DFT results

r2SCAN run on NaDyTi2O6 in P21/m finished: ΔEf = -3.34 eV/atom